Simulation summary

Within DFT-LDA, I (P2/c) (+2% biaxial (001) strain at constant perpendicular cell length) is found to have an energy relative to the unstrained cell of 2.700 meV/atom and a mean in-plane stress, positive in tension of 0.548 GPa.

Within r2SCAN-L, Cs<sub>2</sub>H<sub>4</sub>AsP (Imm2) is found to have a computed band gap of 1.70 eV.

Within HSE06 hybrid DFT, MnCo<sub>2</sub>Ge (Fm-3m) (P = 7.5 GPa) is found to have a lowest optical phonon at the zone centre (negative if imaginary) of 231.3 cm⁻¹.

SrMgAsO4F (C2/c) was studied in DFT (PBEsol), where its shear modulus (Hill average) equals 35.79 GPa, its Young's modulus (Hill average) equals 94.28 GPa, its Poisson's ratio (Hill average) equals 0.317, its longitudinal speed of sound in a polycrystal equals 5.556 km/s and its transverse speed of sound in a polycrystal equals 2.876 km/s.